transition-state theory on r2SCAN+rVV10 predicts that the reaction O-H* + Ru(EtCp)2 → O-Ru(EtCp)* + EtCpH (Ru(EtCp)2 = bis(ethylcyclopentadienyl)ruthenium) at a full inhibitor layer of (3-aminopropyl)triethoxysilane (bound by APTES + H* → SiC7H18NO2* + C2H6O; 0.7 per nm²) on methylated amorphous SiO2 (a model of SiOCH), with 2.8 Si-CH3 and 1.4 OH per nm² (1.45 nm² cell, gas at 10 Pa) (remark: not checked against measurements; one patch of a glass that a learned potential made; the slab may have a lower form; with estimated vibrations) has a log10 of the site-normalized net reaction rate in s⁻¹ at 150 °C, with competing channels neglected of -26.9, a log10 of the site-normalized net reaction rate in s⁻¹ at 250 °C, with competing channels neglected of -21.0 and a log10 of the site-normalized net reaction rate in s⁻¹ at 350 °C, with competing channels neglected of -17.1.
transition-state theory on optB88-vdW//r2SCAN+rVV10 predicts that bis(cyclopentadienyl)ruthenium adsorbed on TiN(111) with NH adsorbed at full coverage in the would-be N positions of the next layer (0.93 nm² cell, gas at 10 Pa) (remark: not checked against measurements) has a log10 of the equilibrium fractional coverage of the molecular (non-dissociated) precursor state at 250 °C, ignoring its reactions of -6.6.
r2SCAN+rVV10 gives HfCl4 adsorbed on a full inhibitor layer of phenol (bound by phenol → C6H5O* + H*; 1.7 per nm²) on amorphous Si$_3$N$_4$ with 4.3×10¹⁴ cm⁻² NH$_2$ and 4.3×10¹⁴ cm⁻² NH (1.16 nm² cell) (remark: not checked against measurements; one patch of a glass that a learned potential made; the slab has a lower form) a molecular adsorption energy (negative if bound) of -1.96 eV.
transition-state theory on r2SCAN+rVV10 gives the reaction Cl* + Hf(MeCp)2Me(OMe) → Me* + Hf(MeCp)2Cl(OMe) (Hf(MeCp)2Me(OMe) = methoxo(methyl)bis(methylcyclopentadienyl)hafnium) on Cl-covered m-HfO$_2$($\bar{1}$11) (terminal: 2.3 nm⁻², bridging: 6.9 nm⁻²) (1.31 nm² cell, gas at 10 Pa) (remark: this method missed its lab check on sticking probabilities; includes the strain of a crowded layer) a log10 of the site-normalized net reaction rate in s⁻¹ at 150 °C, with competing channels neglected of -17.0, a log10 of the site-normalized net reaction rate in s⁻¹ at 250 °C, with competing channels neglected of -14.5, a log10 of the site-normalized net reaction rate in s⁻¹ at 350 °C, with competing channels neglected of -12.8 and a log10 of the site-normalized net reaction rate in s⁻¹ at 450 °C, with competing channels neglected of -11.6.
transition-state theory on ωB97M-V//r2SCAN+rVV10 predicts that the reaction O-[C3H9Si]* + Hf(NMe2)4 → O-Hf(NMe2)3* + [C3H9Si]NMe2 (Hf(NMe2)4 = tetrakis(dimethylamido)hafnium) at a full inhibitor layer of (dimethylamino)trimethylsilane (bound by SiMe3(NMe2) + H* → SiC3H9* + C2H7N; 3.4 per nm²) on Si(100)-(2×1), with one OH and one H on each dimer, and every OH on the same side of the row (1.18 nm² cell, gas at 10 Pa) (remark: not checked against measurements; from a constrained structure, not a true saddle; with estimated vibrations) has an activation energy of the reaction from the adsorbed state, from the local Arrhenius slope at 250 °C of 4.00 eV, a log10 of the first-order rate constant for reaction of the adsorbed species, in s⁻¹, at 250 °C of -28.6 and a lg of the reactive collision probability at the surface at 250 °C of -42.4.
RPBE//r2SCAN+rVV10 predicts that the reaction MoOCl4 → MoCl4* + O* on bare Rh(111) (0.99 nm² cell) (remark: r2SCAN+rVV10 missed its lab check on barriers; a lower path may exist; its electronic state is in doubt; r2SCAN+rVV10's magnetism here may be an artefact) has a transition-state energy relative to the separated reactants of -0.30 eV.
optB88-vdW//r2SCAN+rVV10 predicts that the reaction [C4H9S]* + LaCp3 → C5H5* + [C4H9S]La(C5H5)2 (LaCp3 = tris(cyclopentadienyl)lanthanum) at a full inhibitor layer of butanethiol (bound by BuSH → C4H9S* + ½ H2; 6.1 per nm²), less one molecule per cell, on bare W(110) surface (1.48 nm² cell) (remark: not checked against measurements; from a constrained structure, not a true saddle; the reference layer relaxed to a lower form) has a transition-state energy relative to the separated reactants of 4.01 eV and a ΔE‡ (from the adsorbed state) of 5.03 eV.
transition-state theory on r2SCAN+rVV10 predicts that RuO4 adsorbed on pristine Si–Co–Si trilayer-terminated CoSi$_2$(111) (1.10 nm² cell, gas at 10 Pa) (remark: not checked against measurements) has a log10 of the equilibrium fractional coverage of the molecular (non-dissociated) precursor state at 250 °C, ignoring its reactions of 0.0.
r2SCAN+rVV10 predicts that the reaction SiMe2(NMe2)2 → SiMe2(NMe2)* + NMe2* (with one of the surface's OH pulled off it and onto the Si in the product's settled form, so that the unit has no bond to the surface; SiMe2(NMe2)2 = bis(dimethylamino)dimethylsilane) on OH-terminated amorphous Al$_2$O$_3$ (7.2 OH nm⁻²) (1.11 nm² cell) (remark: this method missed its lab check on barriers; one patch of a glass that a learned potential made; other bonds change too; the saddle covers only part of the step; the slab has a lower form) has a ΔE‡ (from the adsorbed state) of 1.68 eV and a transition-state energy relative to the separated reactants of 0.27 eV.
transition-state theory on optB88-vdW//r2SCAN+rVV10 predicts that MoO2Cl2 adsorbed on a full inhibitor layer of aniline (bound by aniline → C6H6N* + H*; 2.7 per nm²) on clean NiSi(010) (Pnma setting, b the shortest axis) (1.13 nm² cell) (remark: not checked against measurements; the slab has a lower form; with estimated vibrations) has an Arrhenius activation energy for molecular desorption (400 °C) of 2.63 eV, a base-10 logarithm of the rate constant for desorption of the intact molecule in s⁻¹ at 250 °C of -7.2, a base-10 logarithm of the rate constant for desorption of the intact molecule in s⁻¹ at 400 °C of -1.5 and a base-10 logarithm of the rate constant for desorption of the intact molecule in s⁻¹ at 550 °C of 2.1.
ωB97M-V//r2SCAN+rVV10 predicts that the reaction Si-H* + Hf(OtBu)4 → Si-Hf(OtBu)3* + tBuOH (Hf(OtBu)4 = tetrakis(tert-butoxo)hafnium) on 4H-SiC(0001), with one H on each top Si atom (1.56 nm² cell) (remark: not checked against measurements; on the hexagonally stacked one of this polytype's two terraces) has an energy of the separated products relative to the separated reactants of 0.73 eV.
transition-state theory on HSE06-D3(BJ)//r2SCAN+rVV10 predicts that the reaction HfCl4 → HfCl3* + Cl* at a full inhibitor layer of 3-hexyne (bound by hexyne + H* → C6H11*; 2.8 per nm²), less one molecule per cell, on w-CoO(0001) with a bridging OH density of 5.7 × 10¹⁴ cm⁻² (Co native oxide model) (1.40 nm² cell, gas at 10 Pa) (remark: not checked against measurements; with estimated vibrations) has a log10 of the first-order rate constant for reaction of the adsorbed species, in s⁻¹, at 250 °C of 8.5.
transition-state theory on optB88-vdW//r2SCAN+rVV10 gives the reaction Ru(tmm)(CO)3 → Ru(tmm)(CO)2* + CO* (Ru(tmm)(CO)3 = tricarbonyl(trimethylenemethane)ruthenium) at a full inhibitor layer of acetylacetone (enol) (bound by Hacac → C5H7O2* + ½ H2; 2.7 per nm²) on bare Cu(111) surface (1.48 nm² cell, gas at 10 Pa) (remark: not checked against measurements; from a constrained structure, not a true saddle; the inhibitors move aside, over an unknown barrier; the top may be a constrained point on the way into the layer; with estimated vibrations) a log10 of the first-order rate constant for reaction of the adsorbed species, in s⁻¹, at 250 °C of 2.1, a lg(k$_{rev}$/s⁻¹), T = 250 °C of 1.9 and a log10 of the one-way (forward) rate per site in s⁻¹ at 250 °C, with no reverse reaction of -7.5.
transition-state theory on rev-vdW-DF2//r2SCAN+rVV10 gives the reaction [C6H5S]* + Ru(EtCp)2 → EtCp* + [C6H5S]Ru(EtCp)* (Ru(EtCp)2 = bis(ethylcyclopentadienyl)ruthenium) at a full inhibitor layer of benzenethiol (bound by PhSH → C6H5S* + ½ H2; 1.9 per nm²) on bare Ru(0001) surface (1.57 nm² cell, gas at 10 Pa) (remark: not checked against measurements; from a constrained structure, not a true saddle; the final products' energy is unknown; with estimated vibrations) a log10 of the site-normalized net reaction rate in s⁻¹ at 150 °C, with competing channels neglected of -36.1, a log10 of the site-normalized net reaction rate in s⁻¹ at 250 °C, with competing channels neglected of -29.5 and a log10 of the site-normalized net reaction rate in s⁻¹ at 350 °C, with competing channels neglected of -25.0.
r2SCAN+rVV10 predicts that the reaction Ru(dmbd)(CO)3 → C9H9O3Ru* + H* (by C-H scission; Ru(dmbd)(CO)3 = tricarbonyl(2,3-dimethylbutadiene)ruthenium) on bare TiC(100) surface (1.21 nm² cell) (remark: not checked against measurements) has a reaction energy to the adsorbed products relative to the separated reactants (annealed surface) of -1.21 eV.
transition-state theory on optB88-vdW//r2SCAN+rVV10 gives the reaction C4H7O* → C4H6O + H* at a full inhibitor layer of butanal (bound by butanal → C4H7O* + ½ H2; 5.4 per nm²) on bare Pt(111) surface (1.67 nm² cell) (remark: r2SCAN+rVV10 missed its lab check on layers' densities and losses; other bonds change too; the reference surface relaxed to a lower form) an E$_A$ (Arrhenius) for volatile product desorption at 250 °C of 1.51 eV and a log10 of the first-order rate constant for desorption of the gaseous product in s⁻¹ at 250 °C of 5.1.
transition-state theory on optB88-vdW//r2SCAN+rVV10 (no better than guessing on published processes) predicts that the initial uptake of (2,4-dimethylpentadienyl)(ethylcyclopentadienyl)ruthenium with no inhibitor on clean Ru(0001) compared with amorphous Ta$_2$O$_5$ with an OH density of 4.7 nm⁻² (precursor at 10 Pa) (remark: r2SCAN+rVV10 missed its lab check on sticking probabilities; first steps on ideal surfaces, not a film's selectivity; one patch of a glass that a learned potential made; the limits are for a further step that takes 1 s or no time; the slab has a lower form; this approach missed its lab check on selectivity; uptake on Ru(0001) may be too high; uptake on Ta2O5 may be too low) has an upper bound for the uptake rate on Ru(0001) relative to that on Ta$_2$O$_5$, as log10, at 150 °C of 5.6.
transition-state theory on rev-vdW-DF2//r2SCAN+rVV10 gives the reaction C2H5O* → C2H5* + O* at a full inhibitor layer of ethanol (bound by EtOH → C2H5O* + ½ H2; 5.4 per nm²) on bare Co(0001) surface (1.47 nm² cell) (remark: r2SCAN+rVV10 missed its lab check on layers' densities and losses; the loss may only thin the layer; the product can fall back, so it assumes a further step that takes 1 s; the products may lie far above their lowest places; with estimated vibrations) a log10 of the site-normalized net reaction rate in s⁻¹ at 150 °C, with competing channels neglected of -3.0, a log10 of the site-normalized net reaction rate in s⁻¹ at 250 °C, with competing channels neglected of -2.5, a log10 of the site-normalized net reaction rate in s⁻¹ at 350 °C, with competing channels neglected of -2.1 and a log10 of the site-normalized net reaction rate in s⁻¹ at 450 °C, with competing channels neglected of -1.9.
ωB97M-V//r2SCAN+rVV10 predicts that the reaction MoO2(acac)* + H2 → MoHO2* + Hacac on amorphous WO3 with 4.1 OH per nm² (a model of tungsten's native oxide), carrying the product of MoO2(acac)2 → MoO2(acac)* + acac* (1.46 nm² cell) (remark: not checked against measurements; one patch of a glass that a learned potential made; the precursor's own reaction is doubtful) has a ΔE‡ (from the adsorbed state) of 1.32 eV, a transition-state energy relative to the separated reactants of 1.24 eV and a reaction energy from the separated reactants to the adsorbed products of 0.93 eV.
rev-vdW-DF2//r2SCAN+rVV10 predicts that the reaction O-H* + MoCl5 → O-MoCl4* + HCl on hydroxylated rutile SnO2(110), with 4.7 terminal OH and 4.7 bridging OH per nm² (1.29 nm² cell) (remark: r2SCAN+rVV10 missed its lab check on barriers; other bonds change too; sensitive to the slab's thickness; the saddle may be that of another motion) has a transition-state energy relative to the separated reactants of -0.91 eV.
transition-state theory on HSE06-D3(BJ)//r2SCAN+rVV10 predicts that the reaction O-H* + Ru(tmm)(CO)3 → O-Ru(CO)3(tmm·H)* (Ru(tmm)(CO)3 = tricarbonyl(trimethylenemethane)ruthenium) at a full inhibitor layer of pyridine (bound by pyridine → C5H4N* + H*; 2.0 per nm²) on amorphous MoO$_3$ with 4.1 OH/nm² (model of the native oxide on Mo) (1.46 nm² cell, gas at 10 Pa) (remark: not checked against measurements; a structure isn't fully relaxed; from a constrained structure, not a true saddle; one patch of a glass that a learned potential made; with estimated vibrations) has an activation energy of the reaction from the adsorbed state, from the local Arrhenius slope at 250 °C of 1.20 eV, a log10 of the first-order rate constant for reaction of the adsorbed species, in s⁻¹, at 250 °C of 1.6 and a log10 of the one-way (forward) rate per site in s⁻¹ at 250 °C, with no reverse reaction of -3.7.
optB88-vdW//r2SCAN+rVV10 predicts that the reaction [C4H9S]* + MoCl5 → Cl* + [C4H9S]MoCl4 at a full inhibitor layer of butanethiol (bound by BuSH → C4H9S* + ½ H2; 5.0 per nm²) on Mo(110)-(2×1)-O (0.5 ML, threefold hollow sites) (1.82 nm² cell) (remark: not checked against measurements; an unconfirmed saddle; the adsorbed precursor is ionized, so this holds only at about one per cell) has a ΔE‡ (from the adsorbed state) of 1.64 eV.
transition-state theory on r2SCAN+rVV10 (no better than guessing on published processes) predicts that the initial uptake of bis(acetylacetonato)dioxomolybdenum with no inhibitor on TiN(111), with a full layer of O in the places of the next N, and H on one O in three versus amorphous Si3N4 with 4.3 NH2 and 4.3 NH per nm² (precursor at 10 Pa) (remark: this method missed its lab check on sticking probabilities; first steps on ideal surfaces, not a film's selectivity; one patch of a glass that a learned potential made; the slab has a lower form; this approach missed its lab check on selectivity; uptake on Si3N4 may be too low; uptake on oxidised TiN may be too low) has a lg of the uptake rate on surface-oxidised TiN relative to that on Si$_3$N$_4$, at 250 °C of -4.8 and a lg of the uptake rate on surface-oxidised TiN relative to that on Si$_3$N$_4$, at 350 °C of -4.2.
r2SCAN+rVV10 gives H2 adsorbed on non-crystalline TiO$_2$ with 4.1 OH nm⁻², on which O-H* + MoOCl$_4$ → O-MoOCl$_3$* + HCl has taken place (1.46 nm² cell) (remark: one patch of a glass that a learned potential made) a shortest adsorbate–surface H–Ti distance (H of the adsorbate, Ti of the surface) of 3.31 Å and a net Bader charge of the adsorbed molecule of 0.00 e.
transition-state theory on rev-vdW-DF2//r2SCAN+rVV10 predicts that the reaction [C6H5N]H* + MoCl5 → [C6H5N]MoCl4* + HCl at a full inhibitor layer of aniline (bound by aniline + OH* → C6H6N* + H2O; 4.9 per nm²) on (0001) facet of wurtzite-type ZnO bearing 5.6 bridging hydroxyl (OH) groups per square nanometer (1.44 nm² cell, gas at 10 Pa) (remark: not checked against measurements; from a constrained structure, not a true saddle; the polar slab has an unscreened field; with estimated vibrations) has a lg of the reactive collision probability at the surface at 400 °C of -32.7.
transition-state theory on r2SCAN+rVV10 gives the reaction pyridine → C5H4N* + H* (by C-H scission, with the H going to the surface's N) on bare cubic TaN(100), distorted (1.54 nm² cell, gas at 10 Pa) (remark: this method missed its lab check on sticking probabilities; a structure isn't fully relaxed; the ideal slab's distortion is peculiar to this cell; the product can fall back, so it assumes a further step that takes 1 s; with estimated vibrations) a log10 of the site-normalized net reaction rate in s⁻¹ at 150 °C, with competing channels neglected of -12.3, a log10 of the site-normalized net reaction rate in s⁻¹ at 250 °C, with competing channels neglected of -9.8, a log10 of the site-normalized net reaction rate in s⁻¹ at 350 °C, with competing channels neglected of -8.0 and a log10 of the site-normalized net reaction rate in s⁻¹ at 450 °C, with competing channels neglected of -6.8.
transition-state theory on optB88-vdW//r2SCAN+rVV10 predicts that the reaction MoO2Cl2 → MoOCl2* + O* at a full inhibitor layer of ethanol (bound by EtOH → C2H5O* + H*; 5.1 per nm²) on bare C54-TiSi2(001) (1.57 nm² cell, gas at 10 Pa) (remark: not checked against measurements; from a constrained structure, not a true saddle; the inhibitors move aside, over an unknown barrier; the slab has a lower form; the top may be a constrained point on the way into the layer; with estimated vibrations) has an activation energy of the reaction from the adsorbed state, from the local Arrhenius slope at 400 °C of 0.40 eV, a log10 of the first-order rate constant for reaction of the adsorbed species, in s⁻¹, at 400 °C of 7.8, a lg(k$_{rev}$/s⁻¹), T = 400 °C of 1.9 and a log10 of the one-way (forward) rate per site in s⁻¹ at 400 °C, with no reverse reaction of -0.5.